Calculated properties

HSE06 hybrid DFT gives W in Pm-3n (remark: doubtful) a DOS near EF (about ±0.2 eV) of 0.160 states/eV per atom.
HSE06 hybrid DFT gives MgCd2ZnO4 in No. 160 ([0001], [11-20] shear strain component = +1.8%) a softest optical mode frequency at q = 0 (negative if unstable) of 36.22 cm-1.